Simulation summary

compound	case	theory	remark	log10 of the pseudo-first-order Eyring rate constant per bond in s⁻¹ at 80 °C and 1 mol/L etchant
cleavage of the Ge–Si bond by aqueous F⁻ in the GeH(GeH3)2-SiH3 cluster model of SiGe	3 more waters included explicitly, 1 mol dm⁻³ etchant, proceeds directly with no adduct	r2SCAN-D4/SMD//B3LYP-D4	this method missed its lab check; the change with temperature is unreliable; ωB97M-V's barriers for Ge and SiGe are far above those from measured etch rates	-15.3